Relaxed structures from a DFT study of these cases:
- Mg on Ga's site with added H near the interface of Si3N4 on the polar faces of GaN
- Mg on Ga's site near the interface of Si3N4 on the polar faces of GaN

They can include metastable forms and reference structures, such as a clean host or a free molecule. Learned potentials proposed many of the starting structures, and made any amorphous part.

A periodic cell (Ga74H22MgN146Si50), relaxed in HSE06:
293
Lattice="11.4786 0 0 -0.4415 11.4701 0 -0.2932 -0.2245 23.9293" pbc="T T T"
H 7.25 10.303 0.019
N 10.163 1.231 0.439
N 0.031 6.631 0.535
N 9.185 4.406 0.679
N 1.689 0.432 0.847
N 6.995 1.966 0.805
N 3.841 2.715 0.834
N 0.764 3.567 0.83
N 6.133 4.981 0.758
N 2.169 8.859 0.833
N 10.541 9.637 0.786
N 4.306 11.089 0.773
N 3.059 5.778 0.871
N 8.309 7.359 0.924
N 5.268 8.079 0.894
N 7.42 10.404 1.006
Ga 8.739 2.5 1.255
Ga 9.235 10.971 1.323
Ga 6.533 0.273 1.45
Ga 0.407 1.68 1.359
Ga 5.695 3.173 1.41
Ga 10.953 4.875 1.415
Ga 4.754 6.263 1.418
Ga 1.785 7.031 1.365
Ga 10.137 7.844 1.356
Ga 0.843 10.184 1.396
Ga 3.376 0.902 1.455
Ga 2.585 4.087 1.466
Ga 7.848 5.564 1.456
Ga 3.92 9.338 1.493
Ga 7.001 8.616 1.56
N 0.358 1.745 3.33
N 8.799 2.509 3.266
N 10.97 4.834 3.332
N 1.695 7.091 3.345
N 10.11 7.849 3.311
N 9.223 10.941 3.296
N 6.535 0.199 3.398
N 3.479 0.951 3.4
N 5.657 3.264 3.367
N 2.572 4.004 3.405
N 7.878 5.551 3.374
N 4.818 6.319 3.384
N 3.914 9.367 3.409
N 0.817 10.125 3.362
N 7.005 8.615 3.459
Ga 1.685 0.454 3.986
Ga 10.095 1.24 3.99
Ga 7.015 1.998 3.958
Ga 3.904 2.736 4.027
Ga 0.805 3.511 3.997
Ga 9.214 4.272 3.982
Ga 6.106 5.033 4.02
Ga 3.026 5.81 3.981
Ga -0.048 6.604 4.015
Ga 8.354 7.338 4.016
Ga 2.125 8.864 4.021
Ga 10.534 9.65 3.99
Ga 7.458 10.43 4.007
Ga 5.233 8.087 4.059
Ga 4.346 11.16 4.057
N 1.693 0.466 5.949
N 10.096 1.234 5.944
N 7.011 1.991 5.928
N 9.218 4.282 5.932
N 3.027 5.808 5.945
N 8.341 7.346 5.949
N 10.531 9.651 5.942
N 7.45 10.416 5.949
N 3.907 2.747 5.975
N 0.814 3.514 5.95
N 6.119 5.036 5.96
N -0.057 6.581 5.953
N 5.231 8.098 5.991
N 2.139 8.874 5.961
N 4.344 11.163 5.997
Ga 6.562 0.211 6.597
Ga 3.446 0.969 6.619
Ga 0.382 1.731 6.617
Ga 8.768 2.497 6.583
Ga 5.678 3.247 6.588
Ga 2.581 4.027 6.594
Ga 10.986 4.793 6.588
Ga 7.888 5.56 6.563
Ga 4.788 6.304 6.596
Ga 1.715 7.091 6.59
Ga 10.106 7.873 6.611
Ga 7.011 8.63 6.574
Ga 3.897 9.373 6.612
Ga 0.822 10.158 6.634
Ga 9.211 10.922 6.621
N 8.756 2.522 8.536
N 5.671 3.245 8.543
N 11.004 4.778 8.546
N 7.871 5.564 8.505
N 4.793 6.293 8.548
N 1.725 7.091 8.537
N 10.098 7.831 8.527
N 7.005 8.632 8.523
N 9.158 10.971 8.54
N 6.533 0.206 8.559
N 3.46 0.989 8.575
N 0.394 1.729 8.593
N 2.585 4.027 8.556
N 3.916 9.355 8.554
N 0.901 10.174 8.562
Ga 9.209 4.311 9.114
Ga 6.129 5.021 9.147
Ga -0.056 6.601 9.113
Ga 8.349 7.356 9.098
Ga 5.249 8.086 9.133
Ga 10.079 1.23 9.171
Ga 6.997 1.984 9.176
Ga 3.905 2.76 9.206
Ga 0.842 3.507 9.225
Ga 3.017 5.808 9.19
Ga 2.139 8.879 9.201
Ga 7.451 10.418 9.167
Ga 4.317 11.149 9.163
Ga 1.72 0.436 9.26
Mg 10.552 9.694 9.279
N 8.355 7.387 11.043
N 10.071 1.258 11.127
N 9.207 4.349 11.053
N 6.15 4.993 11.109
N 3.013 5.811 11.146
N -0.052 6.642 11.064
N 5.255 8.051 11.081
N 4.286 11.1 11.111
N 6.998 1.968 11.155
N 3.905 2.771 11.171
N 0.839 3.536 11.233
N 2.148 8.844 11.183
N 7.437 10.402 11.159
N 1.735 0.443 11.27
N 10.561 9.763 11.485
Ga 10.972 4.867 11.621
Ga 6.485 0.161 11.709
Ga 8.779 2.567 11.684
Ga 7.881 5.627 11.685
Ga 4.806 6.257 11.701
Ga 10.106 7.918 11.651
Ga 7.004 8.6 11.691
Ga 3.935 9.289 11.728
Ga 3.507 0.976 11.841
Ga 0.359 1.717 11.835
Ga 5.676 3.225 11.766
Ga 1.688 7.066 11.799
Ga 2.61 4.06 11.913
Ga 9.139 11.017 11.851
Ga 0.932 10.126 12.007
H 0.208 1.537 13.383
N 6.098 -0.006 13.545
H 3.839 1.153 13.452
N 8.943 2.958 13.547
N 10.804 5.206 13.58
N 8.134 5.788 13.615
N 5.023 6.093 13.605
N 6.976 8.273 13.597
N 1.418 7.129 13.747
N 10.014 7.819 13.669
N 4.061 8.676 13.747
N 2.944 4.281 13.8
N 5.566 3.137 13.862
N 9.002 0.024 13.956
H -0.011 4.526 13.997
H 10.223 8.771 13.977
N 1.574 9.802 13.982
H 6.535 3.372 14.099
Si 9.168 4.563 14.076
H 4.276 9.615 14.114
Si 8.331 7.385 14.181
Si 5.48 7.606 14.195
Si -0.143 6.755 14.305
H 0.448 2.654 14.45
Si 4.549 4.641 14.354
Si 5.549 1.327 14.547
Si 2.402 8.342 14.493
H 9.305 11.017 14.5
Si 6.94 11.204 14.63
Si 8.812 1.727 14.715
N 0.548 3.401 15.143
N 7.222 1.394 15.274
Si 2.176 3.902 15.267
Si 0.919 10.594 15.271
N 1.511 0.801 15.514
N 9.216 4.326 15.741
N 10.683 10.613 15.67
N 3.361 2.732 15.843
N 4.638 0.449 15.901
N 10.093 1.829 15.903
N 5.699 7.644 15.907
N 8.475 7.87 15.856
N 6.583 10.18 15.927
N -0.387 6.77 16.026
N 4.696 4.823 16.086
Si 10.618 3.447 16.171
N 2.809 8.032 16.18
Si -0.114 0.786 16.272
Si 3.014 1.173 16.286
H 9.055 5.103 16.365
N 1.944 5.245 16.404
Si 7.029 8.6 16.443
Si 9.805 7.571 16.915
Si 4.382 7.92 16.908
N 1.298 10.026 16.91
Si 5.263 10.867 16.92
Si 4.527 3.331 16.979
H 6.394 2.032 17.051
Si 3.443 5.387 17.203
Si 0.496 5.726 17.177
Si -0.355 10.186 17.305
N 4.25 9.568 17.529
N 11.067 4.199 17.614
Si 2.519 9.155 17.61
N 5.676 2.34 17.712
H 6.814 6.041 17.839
N 2.578 1.354 17.926
N 10.306 8.902 17.938
N -0.156 0.302 17.992
N 9.399 6.418 18.092
N 4.066 6.689 18.102
N 6.84 0.117 18.173
N 3.494 3.996 18.199
N 7.087 8.765 18.152
H 2.044 0.61 18.346
N 0.602 6.737 18.592
H 8.734 2.134 18.684
Si 7.926 5.981 18.802
Si 2.675 2.723 18.941
Si 7.363 10.36 18.879
N 9.65 2.198 19.114
Si 10.061 3.878 19.056
Si 5.893 1.273 19.151
N 8.357 4.418 19.341
N 2.11 8.836 19.336
Si 10.364 0.676 19.421
Si 10.568 6.502 19.384
N 8.976 10.665 19.494
Si 10.105 9.29 19.642
Si 6.502 8.12 19.72
Si 4.279 6.268 19.825
N 4.975 -0.077 19.948
Si 1.604 7.257 19.944
N 1.306 3.025 19.968
N 3.827 2.28 20.109
N 10.933 4.966 20.075
N 5.428 4.894 20.171
N 7.498 6.853 20.245
N 2.566 5.853 20.269
N 9.893 7.766 20.315
N 4.896 7.918 20.267
N 6.638 9.749 20.314
N 6.4 2.472 20.359
Si 7.112 4.036 20.441
N 2.139 0.313 20.5
Si 1.128 4.65 20.617
N -0.027 9.885 20.58
Si 1.72 10.057 20.576
Si 3.773 0.722 20.799
Si 4.898 3.356 20.756
Si 4.781 9.736 20.8
N 10.992 0.928 21.133
Si 1.132 1.595 21.054
H -0.383 10.7 21.095
N 0.693 7.354 21.544
Si 8.691 7.364 21.471
H 0.149 8.214 21.496
N 3.14 9.884 21.665
Si 7.261 10.088 21.914
N 8.371 0.274 22.148
N 7.364 4.296 22.172
N 0.772 4.824 22.32
N 8.198 8.737 22.312
N 4.517 3.626 22.409
N 9.545 6.019 22.355
N 5.53 10.144 22.394
H 7.571 0.814 22.494
N 4.074 0.933 22.47
Si 9.807 1.251 22.511
N 1.677 2.298 22.534
N 10.123 3.026 22.518
H 5.484 6.107 22.554
Si -0.169 6.229 22.649
Si 8.97 4.389 22.838
Si 5.785 4.714 22.941
Si 3.428 2.4 23.046
Si 0.379 3.347 23.042
Si 4.055 10.826 22.958
H 1.931 8.638 23.743
H 10.181 9.398 23.697
H 7.965 7.291 23.846
H 5.014 7.907 23.806
